First-principles data

Within DFT-r2SCAN, W₂KO₆ [P4/m, No. 83] (wavelength: 633, thickness: 10) is found to have a reflectance contrast between polarisations at 633 nm of 71 points, a ⟨σ_abs⟩/V over the 400–700 nm band for a small sphere in H₂O of 3.1 μm² per μm³, a ⟨σ_abs⟩/V over the 700–1350 nm band for a small sphere in H₂O of 38.2 μm² per μm³ and an average interband ε2 from 800 to 2500 nm of 6.0.
Within r2SCAN+rVV10, SnBaI₄ [P2/c, No. 13] is found to have a net spin moment of 0.00 Bohr magnetons per atom.
TlNa₂ [P-3m1, No. 164] was studied in DFT-r2SCAN, where its density equals 4.92 g/cc, its energy above the convex hull of competing phases equals 34 meV per atom, its crystal binding energy relative to isolated atoms equals 1.52 eV per atom and its D(EF) equals 0.50 per eV per atom.
half-Heusler SnPtMg was studied in r2SCAN+rVV10, where its net spin moment equals 0.00 Bohr magnetons per atom.
La3InC [Pm-3m] was studied in DFT-r2SCAN, where its E_f equals -0.46 eV per atom.
SrB₂S₄ [I422, No. 97] was studied in r2SCAN+rVV10, where its E_f equals -1.11 eV per atom.
Li₆Cs₂SeS₃ [Cm, No. 8] was studied in DFT-HSE06, where its calculated VBM–CBM gap equals 4.08 eV.
Ti(SCN)2S [P1] was studied in r2SCAN+rVV10, where its volume per atom equals 19.2 Å³ per atom.
CaLi₂SiTe₄ [I-42m, No. 121] was studied in DFT-r2SCAN, where its net spin moment equals 0.00 Bohr magnetons per atom.
GaCaF₅ [C2/c, No. 15] was studied in HSE06+D3, where its E_f equals -3.38 eV per atom.
SbOBr [C2/m, No. 12] was studied in r2SCAN+D4, where its volume per atom equals 24.5 Å³ per atom.
ZnCuKS₂ [I-4m2, No. 119] was studied in r2SCAN+rVV10 with independent particles and HSE06's gap, where absorption reaches 1 per μm (remark: by direct transitions alone, 0.09 eV above the indirect gap), where its photon energy at α = 1 × 10⁴ cm⁻¹ equals 2.66 eV.
Within DFT-HSE06, LiInO2 [I41/amd] is found to have a calculated direct band gap of 4.10 eV.
TiH₃ [Fm-3m, No. 225] was studied in DFT-r2SCAN, where its calculated VBM–CBM gap equals 0.00 eV.
Li₄Ge₅O₁₂ [I2₁2₁2₁, No. 24] was studied in DFT-r2SCAN, where its E_f equals -1.99 eV per atom.
Li4Y3Ni4Sb4 [P-43m] was studied in DFT-r2SCAN, where its E_f equals -0.70 eV per atom.